Calculated properties

r²SCAN+rVV10 run on RuO4 on amorphous SiO2 with 4.1 Si-CH3 groups/nm², coverage 0.69 per nm², intact (remark: not checked against measurements; one small patch, and a learned potential made the glass; at best metastable, as a reacted form is lower in r2SCAN+rVV10) finished: adsorption energy (negative if bound) = -0.55 eV
LAK on r²SCAN geometries run on amorphous In-Ga oxide (In:Ga = 1:5), O atom (bonded to 2 In and 1 Ga; to 2 In and 2 Ga without the defect; 3.13 Å from the defect) at an O vacancy (charge +2; the missing O was bonded to 4 Ga; nearest metals Ga at 2.2 Å, Ga at 2.2 Å, Ga at 2.5 Å, Ga at 2.7 Å and Ga at 3.5 Å) (remark: such values missed their lab check; a learned potential made the glass) finished: quadrupole coupling C_Q of ¹⁷O = 5.19 MHz
DD-PBE0 on HSE06 geometries run on c-In2O3, calcium-on-indium substitution (Ca_In), charge +1, spin 1, on the In site with 6 O at a mean 2.18 Å, about Ci symmetry, nucleus: In with 6 O at 2.12 to 2.32 Å, 4.81 Å from the atom with the most spin, mean of 2 alike (remark: a lower, rearranged state exists) finished: quadrupole coupling eQVzz/h of ¹¹⁵In = -91.8 MHz, net spin on the atom (in its Voronoi cell) = 0.000 electrons
scalar-relativistic CCSD(T) run on an isolated pair of neutral Sb and Bi atoms, lowest electronic state found, relative to the separate atoms (remark: not checked against measurements) finished: interaction energy (1 Å apart) = 378.9 eV, interaction energy (1.1 Å apart) = 242.2 eV
rev-vdW-DF2 run on H-elimination step cyclo[CCHCH2CH(O)CHCH]* → cyclo[CCHCHCH(O)CHCH]* + H* on an Ru(10-15) slab (remark: not checked against measurements) finished: reaction energy (each species adsorbed separately) = -0.59 eV
r²SCAN+rVV10 on r²SCAN geometries run on Cu [Fm-3m], cleavage through a sheet of Ni on Cu sites in the (111) plane, 4.52 Ni per nm² or 1 per 4 primitive cells of the plane, neutral cell, cut between atomic planes 2.06 Å apart (remark: not checked against measurements) finished: change in the rigid work of separation per Ni atom (from the pure crystal's) = 0.29 eV, peak traction (in rigid separation, estimated at r2SCAN's peak opening) = 25.8 GPa, relative change in the peak traction (from the pure crystal's, estimated at r2SCAN's peak opening) = 7.5 %
r²SCAN+rVV10 run on hydroxylated β-Ga2O3(010) with 5.8 terminal and 5.8 bridging OH/nm², reaction O-H* + Zr(NMe2)4 → O-Zr(NMe2)3* + HNMe2 (first ligand exchange), 1.37 nm² cell (remark: other bonds change too) finished: Bader charge of the reacting H atom at the transition state = 0.60 e, Bader charge of the reacting Zr atom at the transition state = 2.50 e, Bader charge of the reacting N atom at the transition state = -1.24 e
B2GP-PLYP-D3(BJ)//ωB97X-D3(BJ) run on gaseous RhCp(PH3), name: (cyclopentadienyl)(phosphine)rhodium (remark: the singlet is spin-contaminated, so the true gap may differ much; a ground state's spin is unsure) finished: electronic energy of the singlet relative to the triplet = 0.07 eV
HSE06//r²SCAN+rVV10 run on originally bare m-ZrO2(-111) slab with 0.8 S atoms/nm² substituted on O sites, reaction O(surface) + 1/2 S2(g) → S(surface) + 1/2 O2(g), 1.33 nm² cell (remark: not checked against measurements) finished: mean reaction energy (from zero up to this coverage) = 1.12 eV
r²SCAN+rVV10 run on Hf0.5Zr0.5O2 in space group Pca2₁ (No. 29), (101) film at -1% biaxial strain, one quasi-random Hf16Zr16O64 cell (remark: not checked against measurements) finished: mean static permittivity (at fixed strain) = 22.2, static permittivity normal to the film (at fixed strain) = 22.2, mean optical permittivity = 4.90, static permittivity along the long axis a (at fixed strain) = 19.7, static permittivity along b (at fixed strain) = 23.4, static permittivity along the polar axis c (at fixed strain) = 23.4
r²SCAN+rVV10 run on amorphous SiO2 with one OH group to six Si (modelled as Si36O75H6), reaction Si-OH + NH3 → Si-NH2 + H2O of one molecule with one Si-OH bond, at one 1.61 Å bond picked for a low transition state, with the attacked Si bonded to 4 O, and the leaving O to 1 H and 1 Si at an angle of 125° to the bond (remark: this method missed its lab check on reaction energies; the glass is a bond-switching model) finished: free energy of reaction (each gas at 1 bar, with the by-product removed to the gas, 25 °C) = 0.52 eV, free energy of reaction (each gas at 1 bar, with the by-product removed to the gas, 400 °C) = 0.47 eV, free energy of reaction (each gas at 1 bar, with the by-product removed to the gas, 900 °C) = 0.38 eV
scalar-relativistic r²SCAN run on Br–Sr pair (neutral atoms, isolated), lowest electronic state found, classical scattering by the repulsive part of the potential, Sr striking Br at rest, by laboratory energy (remark: not checked against measurements) finished: nuclear stopping cross section (at 210 eV) = 522 eV Å², nuclear stopping cross section (at 629 eV) = 924 eV Å², nuclear stopping cross section (at 2097 eV) = 1580 eV Å², nuclear stopping cross section (at 6290 eV) = 2510 eV Å²